First-principles data

1. PdSbAs2 [#12]: r²SCAN states at the Fermi level 0.34 per eV per atom
2. K4Na2SbAs [#187]: r2SCAN+rVV10 energy above hull 7 meV/atom, cohesive energy 2.02 eV/atom, density 2.42 g/cm³, formation energy with spin-orbit coupling -0.542 eV/atom
3. La3Pt2Zn2Si4 [#71]: r²SCAN theoretical band gap 0.00 eV
4. C15H13FN2O [#5]: r2SCAN+rVV10 field gradient Vzz (O) -13.5 ×10²¹ V/m², field gradient's asymmetry (O) 0.48, quadrupole coupling size (O) 8.36 MHz, highest NQR line (O) 2.41 MHz, field gradient Vzz (F) 27.2 ×10²¹ V/m², field gradient's asymmetry (F) 0.17